Calculated properties

At the PET-MAD-S 1.6 (machine-learned potential) level, an isolated sheet of ZrSn3S8 (-2.4% in-plane biaxial strain) shows an energy relative to the unstrained cell of 13.52 meV/atom and a mean in-plane stress, positive in tension of -2.402 N/m.

At the MACE-MPA-0 (machine-learned potential) level, MgCdZn4O6 (space group P2/m, monoclinic) (+0.8% (001) biaxial strain) shows an energy relative to the unstrained cell of 1.184 meV/atom and a mean in-plane stress, positive in tension of 2.151 GPa.

According to MACE-MPA-0 (machine-learned potential), InAlN2 (space group P3m1, trigonal) (under uniaxial strain of +1.5% in the [0001] direction, other dimensions fixed) has an energy relative to the unstrained cell of 3.080 meV/atom and a uniaxial stress, positive in tension of 4.945 GPa.

According to GFN1-xTB (tight binding), Pb4SSeTe2 (space group P2/m, monoclinic) (sheared by +3.6% between the [100] and [010] axes) has an energy relative to the unstrained cell of 6.864 meV/atom and a shear stress of 2.245 GPa.

At the GFN1-xTB (tight binding) level, Ga4Al3As7 (space group Cm, monoclinic) (+2.4% (100) biaxial strain) shows an energy relative to the unstrained cell of 9.106 meV/atom and a mean in-plane stress, positive in tension of 2.553 GPa.

At the PET-OMat-S (machine-learned potential) level, SnSi5C6 (space group P3m1, trigonal) (+0.75% (0001) biaxial strain) shows an energy relative to the unstrained cell of 1.837 meV/atom and a mean in-plane stress, positive in tension of 3.407 GPa.

According to PET-OMat-S (machine-learned potential), SnSi2Ge3 (space group C222, orthorhombic) (+1% (001) biaxial strain) has an energy relative to the unstrained cell of 1.522 meV/atom and a mean in-plane stress, positive in tension of 1.018 GPa.

According to DFT (LDA), Zr3GeO8 (space group I-42m, tetragonal) (+2.4% biaxial strain parallel to (001), zero out-of-plane strain) has an energy relative to the unstrained cell of 22.19 meV/atom and a mean in-plane stress, positive in tension of 13.32 GPa.

According to DFT-PBEsol, InN (under uniaxial strain of +2.4% in the [0001] direction, other dimensions fixed) has an energy relative to the unstrained cell of 5.659 meV/atom and a uniaxial stress, positive in tension of 5.341 GPa.

According to DFT (LDA), HfPtS4 (space group P2/m, monoclinic) (+1.5% biaxial strain parallel to (100), zero out-of-plane strain) has an energy relative to the unstrained cell of 4.235 meV/atom and a mean in-plane stress, positive in tension of 2.435 GPa.

At the DFT-r2SCAN level, KBiTe2 (space group R-3m, rhombohedral) (+1.6% biaxial strain parallel to (0001), zero out-of-plane strain) shows an energy relative to the unstrained cell of 3.959 meV/atom and a mean in-plane stress, positive in tension of 1.027 GPa.

At the PET-OMAD-S+D3(BJ) (machine-learned potential) level, Si2GeO6 (space group C222, orthorhombic) (-2% (001) biaxial strain) shows an energy relative to the unstrained cell of 3.834 meV/atom and a mean in-plane stress, positive in tension of -2.119 GPa.

According to DFT (LDA), In2Al2N3As (space group Cm, monoclinic) (+2.4% axial strain in the [010] direction) has an energy relative to the unstrained cell of 4.230 meV/atom and a uniaxial stress, positive in tension of 3.683 GPa.

At the DFT (LDA) level, YSc3InN5 (space group Cm, monoclinic) (+3.6% axial strain in the [010] direction) (remark: doubtful) shows an energy relative to the unstrained cell of 15.81 meV/atom.

At the DFT-r2SCAN level, Na6PBi (space group P-6m2, hexagonal) (+2.25% (0001) biaxial strain) shows an energy relative to the unstrained cell of 7.165 meV/atom and a mean in-plane stress, positive in tension of 1.265 GPa.

At the DFT-PBE level, an isolated sheet of AgInI2 (uniaxially strained by -1.6% along a shortest lattice vector) shows an energy relative to the unstrained cell of 0.649 meV/atom and a uniaxial stress, positive in tension of -0.191 N/m.

According to PET-OMat-S (machine-learned potential), NbSiC2 (space group P3m1) (-1.6% biaxial strain in the (0001) plane) has an energy relative to the unstrained cell of 6.798 meV/atom and a mean in-plane stress, positive in tension of -5.633 GPa.

At the PET-OMAD-S+D3(BJ) (machine-learned potential) level, Ge5SiN8 (space group I-4, tetragonal) (-1.5% (100) biaxial strain) shows an energy relative to the unstrained cell of 3.581 meV/atom and a mean in-plane stress, positive in tension of -3.453 GPa.

According to EAM (force field), AlWMo2 (space group P2/m) (-1.6% biaxial strain in the (100) plane) has an energy relative to the unstrained cell of 8.926 meV/atom and a mean in-plane stress, positive in tension of -5.512 GPa.

According to PBE+D3, MgCdZnO3 (space group P3m1, trigonal) (+1.5% axial strain in the [0001] direction) has an energy relative to the unstrained cell of 1.378 meV/atom and a uniaxial stress, positive in tension of 2.159 GPa.

At the MACE-MPA-0 (machine-learned potential) level, Mn2As (space group P4/nmm, tetragonal) (under uniaxial strain of +2.4% in the [110] direction, other dimensions fixed) shows an energy relative to the unstrained cell of 4.606 meV/atom and a uniaxial stress, positive in tension of 4.197 GPa.

According to DFT-PBE, SiGe7 (space group Pmm2, orthorhombic) (+1% (100) biaxial strain) has an energy relative to the unstrained cell of 1.917 meV/atom and a mean in-plane stress, positive in tension of 1.320 GPa.

At the DFT-PBEsol level, Ba2ZrTiO6 (space group P4/mmm, tetragonal) (-0.8% (100) biaxial strain) shows an energy relative to the unstrained cell of 2.005 meV/atom and a mean in-plane stress, positive in tension of -2.865 GPa.

At the rigid-ion Morse (force field) level, NiO (space group Fm-3m, cubic) (-1% (001) biaxial strain) (remark: not the ground state) shows an energy relative to the unstrained cell of 2.316 meV/atom and a mean in-plane stress, positive in tension of -4.150 GPa.